DFT results

According to SevenNet-0 (machine-learned potential), Ti2AgAl8 (space group P4/mmm) has a VRH shear modulus G of 18.54 GPa, a Young's modulus E in the Hill approximation of 51.79 GPa, a single-crystal elastic constant C11 of 125.8 GPa, a single-crystal elastic constant C12 of 78.24 GPa, a single-crystal elastic constant C13 of 76.70 GPa and a single-crystal elastic constant C33 of 79.28 GPa. At the MACE-MPA-0 (machine-learned potential) level, Sr2Bi2O7 (space group Imma) shows a VRH shear modulus G of 53.89 GPa, a Young's modulus E in the Hill approximation of 134.3 GPa, a Hill-averaged Poisson ratio of 0.246, a vL (polycrystal) of 4.870 km s⁻¹, a shear sound speed (polycrystalline) of 2.828 km s⁻¹ and a ΘD (elastic) of 372.3 K. According to SevenNet-l3i5 (machine-learned potential), Na2PbCdCl6 (space group R3) has a VRH shear modulus G of 8.71 GPa, a Young's modulus E in the Hill approximation of 23.16 GPa, a single-crystal elastic constant C11 of 33.54 GPa, a single-crystal elastic constant C12 of 17.70 GPa, a single-crystal elastic constant C13 of 17.20 GPa and a single-crystal elastic constant C33 of 33.61 GPa. According to PET-MAD-S 1.6 (machine-learned potential), CdZn3Se3Te (space group R3m) has a VRH shear modulus G of 24.00 GPa, a Young's modulus E in the Hill approximation of 62.54 GPa, a single-crystal elastic constant C11 of 91.64 GPa, a single-crystal elastic constant C12 of 38.19 GPa, a single-crystal elastic constant C13 of 30.69 GPa and a single-crystal elastic constant C33 of 94.41 GPa. According to Stillinger-Weber (force field), Cd3ZnSeTe3 (space group Cm) has a VRH shear modulus G of 22.17 GPa, a Young's modulus E in the Hill approximation of 57.65 GPa, a Hill-averaged Poisson ratio of 0.300, a vL (polycrystal) of 3.655 km s⁻¹, a shear sound speed (polycrystalline) of 1.953 km s⁻¹ and a ΘD (elastic) of 207.0 K. According to rVV10, ScSiSe3 (space group R-3) has a VRH shear modulus G of 19.01 GPa, a Young's modulus E in the Hill approximation of 47.87 GPa, a single-crystal elastic constant C11 of 98.26 GPa, a single-crystal elastic constant C12 of 24.97 GPa, a single-crystal elastic constant C13 of 12.56 GPa and a single-crystal elastic constant C33 of 37.58 GPa. At the SevenNet-0 (machine-learned potential) level, La2RuZn3 (space group R-3m) (remark: doubtful: it relaxed to a cell whose proportions differ from the given one's by over 8%) shows a VRH shear modulus G of 11.93 GPa, a Young's modulus E in the Hill approximation of 34.08 GPa, a single-crystal elastic constant C11 of 96.79 GPa, a single-crystal elastic constant C12 of 89.15 GPa, a single-crystal elastic constant C13 of 58.37 GPa and a single-crystal elastic constant C33 of 107.8 GPa. According to PET-OMat-S (machine-learned potential), Pr2CuNi3B4 (space group C222) has a VRH shear modulus G of 59.81 GPa, a Young's modulus E in the Hill approximation of 153.7 GPa, a Hill-averaged Poisson ratio of 0.285, a vL (polycrystal) of 5.298 km s⁻¹, a shear sound speed (polycrystalline) of 2.907 km s⁻¹ and a ΘD (elastic) of 407.8 K. At the PET-OMat-S (machine-learned potential) level, LaCuSnS3 (space group Ama2) shows a VRH shear modulus G of 11.49 GPa, a Young's modulus E in the Hill approximation of 30.38 GPa, a Hill-averaged Poisson ratio of 0.323, a vL (polycrystal) of 3.047 km s⁻¹, a shear sound speed (polycrystalline) of 1.560 km s⁻¹ and a ΘD (elastic) of 179.2 K. According to Stillinger-Weber (force field), Hg5S4Te (space group R3m) has a VRH shear modulus G of 20.13 GPa, a Young's modulus E in the Hill approximation of 54.47 GPa, a single-crystal elastic constant C11 of 88.18 GPa, a single-crystal elastic constant C12 of 49.45 GPa, a single-crystal elastic constant C13 of 46.17 GPa and a single-crystal elastic constant C33 of 96.61 GPa. At the SevenNet-l3i5 (machine-learned potential) level, BaCdOS (space group P6_3mc) shows a VRH shear modulus G of 19.85 GPa, a Young's modulus E in the Hill approximation of 52.65 GPa, a single-crystal elastic constant C11 of 81.75 GPa, a single-crystal elastic constant C12 of 39.85 GPa, a single-crystal elastic constant C13 of 38.25 GPa and a single-crystal elastic constant C33 of 62.48 GPa. According to PBEsol, LaAg3AuIn (space group R3m) has a VRH shear modulus G of 37.24 GPa, a Young's modulus E in the Hill approximation of 99.13 GPa, a maximum phonon frequency at Γ (simulation cell) of 223.7 cm-1, a Hill-averaged Poisson ratio of 0.331, a vL (polycrystal) of 3.747 km s⁻¹ and a shear sound speed (polycrystalline) of 1.883 km s⁻¹.